DFT results

BaO2 in C2/c, O vacancy, in equilibrium with the phases into which the crystal would decompose / r²SCAN with HSE06 band edges (remark: further charges may be stable) / E_form at the VBM (q = 0) 0.11 eV
VO(AsO4) in Pnma, (100) facet, O-terminated, with O2As beneath, from the bulk band edges / HSE / VBM depth below vacuum 10.07 eV
Ba3P2Se8 in P21/c, barium-site potassium, site 4e at 0.42 0.52 0.33, in the growth that favours it most / r²SCAN+rVV10 with HSE06 band edges (remark: further charges may be stable) / formation energy for EF in the middle of the band gap 0.01 eV
Y3CuO6 in P-1, Cu on Y's site, site 2i at 0.39 0.47 0.73 / r²SCAN with HSE06 band edges (remark: further charges may be stable) / acceptor ionization energy (0/1-) 2.07 eV / charge-state transition level (0/1-) under the CBM 0.19 eV
NiPdSi in P-62m, (0001) facet, Ni3Si2-terminated, with Pd3Si beneath / r²SCAN / E_vac − EF 4.83 eV
BaY2Si2O7F2 in P-1, silicon-site phosphorus, site 2i at 0.37 0.75 0.57 / r²SCAN with HSE06 band edges / charge-state transition level (1-/3-) referenced to the VBM 5.83 eV / charge-state transition level (1-/3-) under the CBM 1.09 eV
Gd3Y13O24 in C2 / r²SCAN / total magnetic moment per atom 0.17 μB per atom
Sc0.25Mn0.75S in Fm-3m, statistically disordered mixed crystal / r²SCAN / average Sc–S nearest-neighbor distance 2.61 angstrom / average Mn–S nearest-neighbor distance 2.59 angstrom